Calculated properties

r2SCAN predicts that CaYNi2Ga2 [P4mm] has an energy of formation of -0.51 eV per atom.

r2SCAN+rVV10 gives Sr₅Ir₄As₄Br₂F₄ [P4/nmm, no. 129] an energy of formation of -2.13 eV per atom.

r2SCAN+rVV10 gives CsLi₂BaPt₂ [P4/nmm, no. 129] an energy of formation of -0.40 eV per atom.

r2SCAN predicts that W₃TeS₅ [P31m, no. 157] has an energy of formation of -0.74 eV per atom.

r2SCAN gives YSc₄SbAs₄ [I4/m, no. 87] an energy of formation of -1.49 eV per atom.

r2SCAN predicts that SiPN₃ [Cc, no. 9] has an energy of formation of -0.81 eV per atom.

r2SCAN+rVV10 gives PbBiTe₂ [R3̄m, no. 166] an energy of formation of -0.23 eV per atom.

r2SCAN predicts that V2Bi [I4/mmm] has an energy of formation of 0.02 eV per atom.

r2SCAN predicts that Ti2AlGeSbTe [P-4m2] has an energy of formation of -0.49 eV per atom.

r2SCAN predicts that Co₉Se₆S₂ [Fm3̄m, no. 225] has an energy of formation of -0.26 eV per atom.

r2SCAN gives YbNi₄In [F4̄3m, no. 216] an energy of formation of -0.30 eV per atom.

r2SCAN gives Sr₄La₂Bi₂Zn₃NiTa₄O₂₄ [P1̄, no. 2] an energy of formation of -2.74 eV per atom.

r2SCAN+rVV10 predicts that NaZnN [I4/mmm] has an energy of formation of -0.13 eV per atom.

r2SCAN+rVV10 gives CaTa2F12 [R-3] an energy of formation of -3.68 eV per atom.

r2SCAN gives tetragonal PbTiO₃ an energy of formation of -2.54 eV per atom. In experiments on PbTiO3 (P4mm), the formation enthalpy is -286.5 kcal/mol (distorted CaTiO3 type, 298 K).

r2SCAN gives Y3Ge2Te [Pmmn] an energy of formation of -1.17 eV per atom.

r2SCAN predicts that Mg₂Hf₅B₈ [P3̄m1, no. 164] has an energy of formation of -0.84 eV per atom.

HSE06 predicts that thortveitite (Sc₂Si₂O₇) [C2/m, no. 12] has an energy of formation of -3.33 eV per atom.

r2SCAN predicts that Cu₃HgTeI₃ [R3m, no. 160] has an energy of formation of -0.17 eV per atom.

r2SCAN predicts that ZrTc2 [Fd-3m] has an energy of formation of -0.33 eV per atom.

r2SCAN predicts that Co₅Ga₂As₂ [R3̄m, no. 166] has an energy of formation of -0.01 eV per atom.

HSE06 predicts that LuHfTaO₆ [P2₁2₁2₁, no. 19] has an energy of formation of -3.42 eV per atom.

rev-vdW-DF2 gives alpha-GeS an energy of formation of -0.34 eV per atom. Experiment gives it a formation enthalpy of -69 kJ/mol, or -0.358 eV/atom (orthorhombic).

r2SCAN gives Mn₂Al₃ [I4/mmm, no. 139] an energy of formation of -0.26 eV per atom. Measurements on Mn2Al3 (phase not stated) find a formation enthalpy of -15.3 kcal/mol (298 K).

r2SCAN predicts that Ta₃C₂ [R3̄c, no. 167] has an energy of formation of -0.64 eV per atom.

r2SCAN gives Na2W2O7 [Cmce] an energy of formation of -2.34 eV per atom. In experiments on Na2W2O7 (Cmce), the formation enthalpy is -574.8 kcal/mol (298 K).

r2SCAN gives YPd₄Cu [I4/mmm, no. 139] an energy of formation of -0.63 eV per atom.

r2SCAN+rVV10 predicts that CdSnO₂(OH)₂ [C2/m, no. 12] has an energy of formation of -1.45 eV per atom.

r2SCAN+rVV10 predicts that CsBa₅Ti₁₇NbSb₂₄ [Fmm2, no. 42] has an energy of formation of -0.74 eV per atom.

r2SCAN predicts that RbGa₂TiSbO₈ [P4₂/m, no. 84] has an energy of formation of -2.23 eV per atom.

HSE06 gives KTlTa₂Te₂O₁₂ [Imm2, no. 44] an energy of formation of -1.87 eV per atom.

r2SCAN+U predicts that NiRe₂O₈ [P3̄m1, no. 164] has an energy of formation of -1.78 eV per atom.